Calculated properties

With HSE, we obtain for BaAg₂TiF₈ (space group P2/m, #10) a calculated lowest direct bandgap of 3.806 eV.
With GGA-PBEsol, we obtain for Zr₃Au₂Cd (space group P4/mmm, #123) (keeping the Zr₃Au₂In lattice) a ρ × λ parallel to the c axis of 11.27 10⁻¹⁶ Ω m².
With r²SCAN, we obtain for ZrIr₂ (space group Cmmm, #65) a DOS within ~0.2 eV of E_F of 0.562 states/eV per atom.
With rVV10, we obtain for CoTeI (space group Pmmn, #59) (under uniaxial strain of +1.6% in the [100] direction) a DOS within ~0.2 eV of E_F of 0.508 states/eV per atom, a strain-induced change in total energy of 2.200 meV/atom and a σ (uniaxial, tension positive) of 1.611 GPa.
With PET-MAD-S 1.6 (machine-learned potential), we obtain for In4Al3Sb7 (space group R3m) a volume per atom of 32.5 Å^3/atom.
Calculations on AlSc₂In₃N₆ (space group P3m1, #156) with DSH yield a calculated bandgap of 2.88 eV.
With GGA-PBEsol, we obtain for Ca₃InO (space group Pm-3m, #221) a crystal density of 3.720 g/cm3, a ⟨d_NN⟩ of 2.610 Å, a cell length a of 4.821 Å and a Ca-site bond length averaged over the 2 nearest neighbours of 2.411 Å.
With HSE, we obtain for Mg₃ZrCu₄ (space group Im-3m, #229) (remark: doubtful: it includes the strain energy of another functional's geometry) a ΔH_f of 0.02 eV atom⁻¹.
With rVV10, we obtain for Zr3S3Se2Te (space group P3m1) (remark: without LO-TO splitting) a highest Γ-point phonon frequency of 313 cm-1.
With GGA-PBEsol, we obtain for MoPt2 (space group Fd-3m) a ΔH_f of 0.16 eV atom⁻¹.
Calculations on CoRhAg₂Te₈ (space group C2/m, #12) with r²SCAN yield a calculated bandgap of 0.00 eV.
Calculations on Li₃TaSe₄ (space group P-43m, #215) with DD-RSH-CAM yield a calculated lowest direct bandgap of 5.072 eV.
Calculations on Zn₆GeO₈ (space group Fm-3m, #225) with HSE yield a calculated bandgap of 3.18 eV.
Calculations on Tl3TeBr (space group C2/m) (+3% biaxial strain in the (100) plane) with SevenNet-l3i5 (machine-learned potential) yield a volume per atom of 38.9 Å^3/atom.
Calculations on BaCu2SiSe2Te2 (space group C2) with HSE12s yield a B_0 of 31 GPa.
Calculations on MgBeHg₂Te₄ (space group I-42m, #121) with r2SCANh yield a volume per atom of 31.1 Å^3/atom.